Calculated properties

## tetragonal strontium titanium oxide, Os substituting for Ti (Os_Ti), net spin 2 μB at charge 0 and 1 μB at charge -1
DD-r2SCAN results
remark: the carrier changes its orbital on the way; depends on the cell's size; may include a distortion of the host itself; from an extrapolated curve; such barriers missed their lab check, and real ones can be far lower
classical hole capture barrier at charge -1 from the configuration coordinate diagram: 2.19 eV

## diamond cubic elemental silicon (Fd-3m), substitutional N (N_Si), neutral, 1 unpaired electron, N relaxed off the site
PBEsol (partly with r2SCAN force constants) + T-matrix results
remark: not checked against measurements; leaves out scattering by the defect's spin or reorientation; from a small supercell, whose images affect the defect strongly; sensitive to a small gap between the defect's levels
lowest-lying phonon scattering resonance frequency, phase-shift derived, sharp or broad: 3.4 THz